Calculated properties

Si: the Si(001) surface with 2 Br and 1 H added, and 2 Si removed, structure b3232c / PBEsol / energy change from the start -0.03 eV
HfO2: monoclinic HfO2 with 2 O added, in charge state −2, structure 66d3e3 / PBEsol / energy change from the start -0.16 eV